Computed values

Compound, Case, Theory, Remark, Initial-state Y 3d binding-energy shift (relative to the mean line inside the amorphous Y2O3) [eV]
amorphous SiO2 capped with amorphous Y2O3, model's only Y atom bonded to eight O in the amorphous Y2O3 in a stack, PBEsol on HSE06 geometries, atoms' shifts narrowly missed their lab check; one small model of the interface, 0.55